Computed values

* diamond cubic Si (Fd-3m), Bi on Si's site next to Pt on Si's site, charge 0, spin 1/2, about Cs symmetry, nucleus: Pt with 3 Si at 2.31 to 2.33 Å and 1 Bi at 2.65 Å, part of the defect and with the most spin: r²SCAN on HSE06 geometries (remark: transition-metal guests' couplings missed their lab check; the ground state is unsure; much of the isotropic part may be the PAW potential's error; the orbital term is left out, and may be large; in a test radical the isotropic part was over 25% off the all-electron value) average of the three principal values of the ¹⁹⁵Pt hyperfine tensor 1852 MHz